anatase TiO2 (space group I41/amd), vacancy of O next to interstitial H, charge +1, atom: Ti with 5 O at 1.84 to 1.98 Å and 1 H at 2.03 Å, 2.0 Å from the defect by HSE06 ΔSCF on r²SCAN geometries (remark: such values missed their lab check, which had only other elements; the H fills the vacancy) => Ti 2p binding energy shift with respect to the pristine bulk -0.18 eV
monoclinic HfO2(010) slab contacted on both sides by TiN(001), with a surplus of 3.7 O atoms nm⁻², Ti atom (bonded to 1 C at 1.88 Å and 5 N at 2.10 to 2.44 Å; bonded to the added C; 0.3 Å outside the electrode's outer plane) at C on O's site (2.2 Å into the monoclinic HfO2(010) from the electrode's outer plane) in a stack by LAK ΔSCF on r²SCAN geometries (remark: atoms' shifts narrowly missed their lab check; one small model of the interface) => EB(Ti 2p, with defect) − EB(Ti 2p, same atom without defect) -0.41 eV